When PtRu2Zr3 (P4/mmm) (biaxially strained by +1% in the (001) plane) is calculated with DFT-r2SCAN, the density of states within about 0.2 eV of the Fermi level is 0.649 states/eV per atom and the mean in-plane stress, positive in tension is 1.837 GPa.